Task: estimate the LDA result for tetragonal ordered Zr$_{0.5}$Hf$_{0.5}$O$_2$ in P-4m2.
Answer: formation energy -3.88 eV atom⁻¹

Q: What does r²SCAN give for cubic IrCoAgAl in F-43m (remark: doubtful: it includes the strain energy of another functional's geometry)?
A: The formation energy is -0.01 eV atom⁻¹.